DFT results

MgZr2Pt(110) slab (P4mm, No. 99), 7.0 Å film by mBEEF → theoretical band-gap energy 0.0 eV
NaSe (P63/mmc) by HSE06 hybrid DFT → theoretical band-gap energy 1.5 eV
Zr2MoCu, (110) film, about 7 Å thick, with Au for the outermost Cu by vdW-DF3-opt2 → theoretical band-gap energy 0.0 eV
Mo2Ir3Pt3 (Pm, No. 6) by revTPSS → theoretical band-gap energy 0.0 eV
MgTiZn2(110) slab (Fm-3m, No. 225), 8.9 Å film by mBEEF → theoretical band-gap energy 0.0 eV
HfTaAu(100) slab (P4/nmm, No. 129), 8.6 Å film by HSE06 hybrid DFT → theoretical band-gap energy 0.0 eV
Mg3Au2In(101) slab (P4/mmm, No. 123), 6.3 Å film by HSE06 hybrid DFT → theoretical band-gap energy 0.0 eV
Sc5CN4(001) slab (I4/m, No. 87), 9.0 Å film by HISS → theoretical band-gap energy 0.0 eV
TaNb8, film with its surfaces parallel to the (100) planes, about 10 Å thick, with Hf for the outermost Nb by DFT (PBEsol) → theoretical band-gap energy 0.0 eV
SrAl2H2 (P-3m1, No. 164) by vdW-DF2 → theoretical band-gap energy 0.0 eV
ScCuSe2(11-20) slab (P3m1, No. 156), 11.7 Å film by r2SCAN meta-GGA → theoretical band-gap energy 1.2 eV
Ta2Ru3IrAl2 (P4mm, No. 99) by HSE06 hybrid DFT → theoretical band-gap energy 0.0 eV
RhCu2 (P-3m1, No. 164) by OFR2 → theoretical band-gap energy 0.0 eV
Mo4AlS8(001) slab (I-4m2, No. 119), 4.8 Å film by DFT (PBEsol) → theoretical band-gap energy 0.0 eV
InAl5P2As4 (P1, No. 1) by DFT (PBEsol) → theoretical band-gap energy 1.2 eV
Zr3Mn3Ge2Si(10-10) slab (P-62m, No. 189), 11.3 Å film by HSEsol → theoretical band-gap energy 0.0 eV
alpha-YSF (P4/nmm), (100) surface, 20.5 Å film by HSE06 hybrid DFT → theoretical band-gap energy 2.5 eV
In2TeSe (P-3m1, No. 164), freestanding sheet, 1 layer by HSE12s → theoretical band-gap energy 1.9 eV
rock-salt CsF (Fm-3m, No. 225) by DFT-LDA → theoretical band-gap energy 5.4 eV [measured: band gap 10.0 eV]
Ag2Cr2TiSe6 (P-31m, No. 162) by HSE06 hybrid DFT → theoretical band-gap energy 0.8 eV
Co2InSn2Pb (Cmmm) by r2SCAN meta-GGA → theoretical band-gap energy 0.0 eV
Be2Ge2P3Sb (C2, No. 5) by DFT-LDA → theoretical band-gap energy 0.4 eV
ZrSnS2Se2 (Pmn21), sheet, 3 layers by r2SCAN+D3(BJ) → theoretical band-gap energy 0.3 eV
SrPdTe(110) slab (I41md, No. 109), 18.8 Å film by r2SCAN meta-GGA → theoretical band-gap energy 0.6 eV
TaRu3Si2 (P4/mmm, No. 123) by optB88-vdW → theoretical band-gap energy 0.0 eV
SrSeO3(001) slab (P21/m, No. 11), 18.7 Å film by r2SCAN meta-GGA → theoretical band-gap energy 4.1 eV
14H-PbI2 (P3m1) by TASK → theoretical band-gap energy 3.6 eV [measured: PbI2 (P-3m1): band gap 2.32 eV (298 K, direct)]
Rb2Pt3S4 (Fmmm, No. 69) by r2SCAN+rVV10 → theoretical band-gap energy 1.5 eV
SrAgTeF(100) slab (P4/nmm, No. 129), 10.7 Å film by PBEsol+D3(BJ) → theoretical band-gap energy 0.7 eV
Ba2MgBi2 (Cmc21), (110) surface, 19.2 Å film by HSE06 hybrid DFT → theoretical band-gap energy 0.9 eV
InAl4PSb4 (I-4), (100) surface, 4.8 Å film by HSE12 (remark: doubtful) → theoretical band-gap energy 0.2 eV
PbSnTe2, (11-20) film, about 9 Å thick ({110} on the underlying cubic axes), with S for the outermost Te by rev-vdW-DF2 → theoretical band-gap energy 0.8 eV